Calculations on Fr3As [P63/mmc] with PBEsol yield a minimum optical phonon frequency ω_min at the Γ point (imaginary modes negative) of 21.84 1/cm.
Calculations on RbNaTlBi [R3m] with PBEsol yield a minimum optical phonon frequency ω_min at the Γ point (imaginary modes negative) of 49.08 1/cm.
With PET-OMat-S (machine-learned potential), we obtain for Ti4In2C [I41/amd] a minimum optical phonon frequency ω_min at the Γ point (imaginary modes negative) of 73.69 1/cm.
Calculations on BPSe4 [I-4] with PBEsol yield a minimum optical phonon frequency ω_min at the Γ point (imaginary modes negative) of 71.17 1/cm.
Calculations on Ag3Cu [P-6m2] with EAM (force field) yield a minimum optical phonon frequency ω_min at the Γ point (imaginary modes negative) of 55.38 1/cm.
With PET-MAD-S 1.6 (machine-learned potential), we obtain for WSnF5 [C2/c] a minimum optical phonon frequency ω_min at the Γ point (imaginary modes negative) of -76.62 1/cm.
With SevenNet-0 (machine-learned potential), we obtain for Cu5Sb [C2/m] a minimum optical phonon frequency ω_min at the Γ point (imaginary modes negative) of 85.13 1/cm.
Calculations on Fe2Co3Ni2 [C2/m] with PBEsol yield a minimum optical phonon frequency ω_min at the Γ point (imaginary modes negative) of 158.8 1/cm.
Calculations on Ti2Cr2CN3 [R-3m] with MACE-MPA-0 (machine-learned potential) yield a minimum optical phonon frequency ω_min at the Γ point (imaginary modes negative) of 126.2 1/cm.
Calculations on LaZn3Al [I4mm] with SevenNet-l3i5 (machine-learned potential) yield a minimum optical phonon frequency ω_min at the Γ point (imaginary modes negative) of 48.71 1/cm.
Calculations on Fe2CoPt3 [Cmmm] with EAM (force field) yield a minimum optical phonon frequency ω_min at the Γ point (imaginary modes negative) of 72.30 1/cm.
With rVV10, we obtain for MgGa2Te4 [R-3m] a minimum optical phonon frequency ω_min at the Γ point (imaginary modes negative) of 24.52 1/cm.
Calculations on scandium niobate (ScNbO4) [C2/c] with MACE-MPA-0 (machine-learned potential) yield a minimum optical phonon frequency ω_min at the Γ point (imaginary modes negative) of 122.5 1/cm.
With PET-OMat-S (machine-learned potential), we obtain for ScCo4Sn2Ge4 [I-42m] a minimum optical phonon frequency ω_min at the Γ point (imaginary modes negative) of 55.83 1/cm.
Calculations on MnNi3Ga2 [P-3m1] with r²SCAN yield a minimum optical phonon frequency ω_min at the Γ point (imaginary modes negative) of 86.24 1/cm.
Calculations on CuSn2As3 [Cc] with MACE-MPA-0 (machine-learned potential) yield a minimum optical phonon frequency ω_min at the Γ point (imaginary modes negative) of 39.12 1/cm.